DFT results

| Formula | Space group | Case | Method | Remark | Result |
|---|---|---|---|---|---|
| GaIn<sub>2</sub>Te<sub>2</sub>Se (100) | Imm2, No. 44 | thickness t = 8.4 Å | r2SCAN meta-GGA | - | DOS near E<sub>F</sub> (about ±0.2 eV) 0.402 states/eV per atom |
| Sc2ZrN3 | Immm | (001) surface, 4.8 Å film | DFT (PBEsol) | - | DOS near E<sub>F</sub> (about ±0.2 eV) 0.378 states/eV per atom |
| niobium telluride (Nb<sub>3</sub>Te<sub>2</sub>) | I4/mmm, No. 139 | 2D sheet, 2-layer | r2SCAN+D3(BJ) | - | DOS near E<sub>F</sub> (about ±0.2 eV) 0.458 states/eV per atom |
| LaRuIrGa2 | I-4m2 | (100) surface, 6.5 Å film | r2SCAN meta-GGA | - | DOS near E<sub>F</sub> (about ±0.2 eV) 0.599 states/eV per atom |
| lanthanum scandium selenide (LaScSe<sub>2</sub>) | R-3m, No. 166 | (11-20) slab, thickness t = 4.0 Å | HSE06 hybrid DFT | doubtful | DOS near E<sub>F</sub> (about ±0.2 eV) 0.583 states/eV per atom |
| D022 Ni<sub>3</sub>W (100) | - | thickness t = 7.1 Å | HSE06 hybrid DFT | - | DOS near E<sub>F</sub> (about ±0.2 eV) 0.386 states/eV per atom |
| ScIrAl2 | Cmcm | - | TM | - | DOS near E<sub>F</sub> (about ±0.2 eV) 0.561 states/eV per atom |
| Mn3Pd7 | C2/m | (100) surface, 13.6 Å film | HSE06 hybrid DFT | not the ground state | DOS near E<sub>F</sub> (about ±0.2 eV) 0.344 states/eV per atom; spin polarisation in the vicinity of the Fermi level -39.19 %; max. atomic spin moment m<sub>s</sub> 4.507 μ_B |
| scandium titanium tin nitride (Sc<sub>2</sub>Ti<sub>2</sub>Sn<sub>2</sub>N) | I4/mmm, No. 139 | (001) slab, thickness t = 22.1 Å | DFT (PBEsol) | - | DOS near E<sub>F</sub> (about ±0.2 eV) 0.714 states/eV per atom |
| cobalt platinum nickel silicide (CoPt<sub>2</sub>Ni<sub>2</sub>Si<sub>4</sub>) | - | (11-20)-oriented film, ~8 Å thick | N12 | - | DOS near E<sub>F</sub> (about ±0.2 eV) 0.649 states/eV per atom |
| palladium gallium oxide (PdGaO<sub>2</sub>) | R-3m, No. 166 | - | r2SCAN meta-GGA | - | DOS near E<sub>F</sub> (about ±0.2 eV) 0.111 states/eV per atom |
| platinum gallium germanide (PtGaGe) | F-43m, No. 216 | (110) slab, thickness t = 10.5 Å | v2-sregTM | doubtful | DOS near E<sub>F</sub> (about ±0.2 eV) 0.376 states/eV per atom |
| ordered Hf<sub>1.5</sub>Zr<sub>0.5</sub>BiP | P3m1, No. 156 | - | r2SCAN meta-GGA | - | DOS near E<sub>F</sub> (about ±0.2 eV) 0.256 states/eV per atom |
| Rh-Ni compound RhNi<sub>3</sub> | Pm-3m, No. 221 | (111) slab, thickness t = 8.2 Å | rVV10 | doubtful | DOS near E<sub>F</sub> (about ±0.2 eV) 1.747 states/eV per atom |
| actinium cobalt chloride (Ac<sub>4</sub>CoCl<sub>5</sub>) | Immm, No. 71 | (100) slab, thickness t = 6.0 Å | DFT (PBEsol) | - | DOS near E<sub>F</sub> (about ±0.2 eV) 0.198 states/eV per atom |
| Pd3Au4 | Immm | (010) surface, 3.9 Å film | r2SCAN meta-GGA | - | DOS near E<sub>F</sub> (about ±0.2 eV) 0.604 states/eV per atom |
| Y-Co-Ga compound YCo<sub>2</sub>Ga<sub>2</sub> | I4/mmm, No. 139 | (100) slab, thickness t = 4.0 Å | DFT (PBEsol) | - | DOS near E<sub>F</sub> (about ±0.2 eV) 1.018 states/eV per atom; spin polarisation in the vicinity of the Fermi level -45.74 %; max. atomic spin moment m<sub>s</sub> 0.763 μ_B |
| ordered W<sub>0.5</sub>Mo<sub>0.5</sub>C | Imm2, No. 44 | - | DFT (PBEsol) | - | DOS near E<sub>F</sub> (about ±0.2 eV) 0.181 states/eV per atom |
| Hf-In compound Hf<sub>2</sub>In<sub>5</sub> | - | (100)-oriented film, approximately 10 Å thick, with Zn on the outermost In sites | rev-vdW-DF2 | - | DOS near E<sub>F</sub> (about ±0.2 eV) 0.771 states/eV per atom |
| Ni-Cu compound Ni<sub>5</sub>Cu | P-6m2, No. 187 | (11-20) slab, thickness t = 4.9 Å | HSE06 hybrid DFT | doubtful: the cells may be in different spin or electronic states, so their differences needn't come from the stated change | DOS near E<sub>F</sub> (about ±0.2 eV) 0.222 states/eV per atom; spin polarisation in the vicinity of the Fermi level 17.94 %; max. atomic spin moment m<sub>s</sub> 1.018 μ_B |
| barium copper oxide (Ba<sub>3</sub>Cu<sub>2</sub>O<sub>6</sub>) | I4/mmm, No. 139 | (101) slab, thickness t = 7.7 Å | DFT (PBEsol) | - | DOS near E<sub>F</sub> (about ±0.2 eV) 0.843 states/eV per atom |
| Ba-Pt-Au-Bi compound BaPtAuBi<sub>2</sub> | - | (100)-oriented film, ca. 10 Å thick, in the ordered crystal's own setting, outermost Bi sites occupied by Sb | HSE06 hybrid DFT | - | DOS near E<sub>F</sub> (about ±0.2 eV) 0.319 states/eV per atom |
| HfNb2Mo8 | C2/m | (110) surface, 9.3 Å film | rev-vdW-DF2 | - | DOS near E<sub>F</sub> (about ±0.2 eV) 0.976 states/eV per atom |
| calcium palladium aluminum silicide (CaPdAlSi<sub>2</sub>) | I-4m2, No. 119 | (100) slab, thickness t = 4.1 Å | N12 | - | DOS near E<sub>F</sub> (about ±0.2 eV) 0.225 states/eV per atom |
| cobalt silicide (Co<sub>3</sub>Si) | Pmmn, No. 59 | - | r2SCAN meta-GGA | - | DOS near E<sub>F</sub> (about ±0.2 eV) 0.986 states/eV per atom; spin polarisation in the vicinity of the Fermi level -62.98 %; max. atomic spin moment m<sub>s</sub> 1.503 μ_B |
| niobium cobalt boride (NbCo<sub>2</sub>B<sub>2</sub>) | Cmc2<sub>1</sub>, No. 36 | (010) slab, thickness t = 4.7 Å | r2SCAN meta-GGA | - | DOS near E<sub>F</sub> (about ±0.2 eV) 0.744 states/eV per atom |
| Ti2Ru3Ga | P-3m1 | (10-10) surface, 3.7 Å film | rev-vdW-DF2 | doubtful | DOS near E<sub>F</sub> (about ±0.2 eV) 1.186 states/eV per atom |
| Y-Ir-Ni compound Y<sub>2</sub>IrNi | Fm-3m, No. 225 | (110) slab, thickness t = 7.1 Å | HSE06 hybrid DFT | - | DOS near E<sub>F</sub> (about ±0.2 eV) 0.561 states/eV per atom |
| Au-Ag compound Au<sub>3</sub>Ag<sub>7</sub> | C2/m, No. 12 | (001) slab, thickness t = 14.3 Å | r2SCAN meta-GGA | doubtful | DOS near E<sub>F</sub> (about ±0.2 eV) 0.301 states/eV per atom |
| Nb-Mo compound Nb<sub>5</sub>Mo<sub>4</sub> | P-3m1, No. 164 | - | HSE12 | - | DOS near E<sub>F</sub> (about ±0.2 eV) 0.546 states/eV per atom |
| fcc Ru (110) | - | thickness t = 8.0 Å | r2SCAN meta-GGA | - | DOS near E<sub>F</sub> (about ±0.2 eV) 1.070 states/eV per atom |
| chromium phosphide (CrP<sub>2</sub>) | C2/m, No. 12 | (100) slab, thickness t = 17.6 Å | DFT (PBEsol) | - | DOS near E<sub>F</sub> (about ±0.2 eV) 0.369 states/eV per atom |